Simulation summary

Compound, Space group, Functional, Result
Rb3Co2F9, C2, r²SCAN+U, mean spins with what they induce (Co) 4 μB
Cu2MnBr6, C2/c, r²SCAN+U+rVV10, mean spins with what they induce (Cu) 1 μB; mean spins with what they induce (Mn) 5 μB
Mg3IrGa3, C2/m, DFT-r2SCAN, resistivity times mean free path along worst axis 30.4 ×10⁻¹⁶ Ω m²
Ti2VGa, P4/mmm, DFT-r2SCAN, states at the Fermi level per eV per atom of its element (Ti 3d) 1.34; states at the Fermi level per eV per atom of its element (V 3d) 1.22; states at the Fermi level per eV per atom of its element (Ga 4s) 0.010; states at the Fermi level per eV per atom of its element (Ga 4p) 0.22
ZrZn2In, P4/mmm, DFT-r2SCAN, volume 18.1 Å³/atom
ScTiGa2, P4/mmm, DFT-r2SCAN, absorption of a small sphere in water (400 to 700 nm) 14 μm²/μm³; absorption of a small sphere in water (700 to 1350 nm) 6.6 μm²/μm³
Tl2Ho2USe6, C2/m, r²SCAN+rVV10, field gradient Vzz (Tl) -6.14 ×10²¹ V/m²; field gradient's asymmetry (Tl) 0.08
Li4Tb3ErTe8, R-3m, r²SCAN+rVV10, nearest neighbours (Li–Te) 3.02 Å; nearest neighbours (Er–Te) 3.05 Å; nearest neighbours (Tb–Te) 3.07 Å
(O2)Mn2F9, C2/c, r²SCAN+U+rVV10, bulk over shear modulus 1.97; longitudinal sound speed 4.02 km/s; transverse sound speed 2.21 km/s; mean sound speed 2.46 km/s; Debye temperature 319 K; minimum lattice thermal conductivity 0.89 W/(m K)
La7Co2In2, Cmmm, DFT-r2SCAN, colour CIELAB (L*) 78; colour CIELAB (a*) 0.00; colour CIELAB (b*) 1; colour CIELAB (C*) 1
LaYAs2, R-3m, r²SCAN+rVV10, states at the Fermi level per eV per atom of its element (La 5d) 0.059; states at the Fermi level per eV per atom of its element (La 4f) 0.017; states at the Fermi level per eV per atom of its element (Y 4d) 0.049; states at the Fermi level per eV per atom of its element (As 4s) 0.00; states at the Fermi level per eV per atom of its element (As 4p) 0.057
cubic double perovskite Ba2ZnUO6, -, DFT-r2SCAN, "electrons per atom (filled shells, Ba 5p) 5.9; band centre from the valence band top (filled shells, Ba 5p) -11.18 eV; electrons per atom (filled shells, Zn 3d) 9.9; band centre from the valence band top (filled shells, Zn 3d) -4.51 eV; electrons per atom (filled shells, U 6d) 1.9; band centre from the valence band top (filled shells, U 6d) -3.36 eV"
Co4Zn9, I-43m, DFT-r2SCAN, energy of formation -0.05 eV/atom
C4H6MnO6, P212121, r²SCAN+U+rVV10, mean Bader basin volume (Mn) 10.3 Å³; mean Bader basin volume (H) 4.0 Å³; mean Bader basin volume (C) 6.2 Å³; mean Bader basin volume (O) 15.8 Å³
Hf2PdPtSn2, Pm, DFT-r2SCAN, shear modulus 68.7 GPa; Young's modulus 178 GPa; Poisson ratio 0.29; density 11.7 g/cm³; hydrostatic bulk modulus 143 GPa; universal anisotropy index 0.14
MnPtO4, I41md, r²SCAN+U, computed least direct gap 0.37 eV; computed band gap with spin-orbit coupling 0.14 eV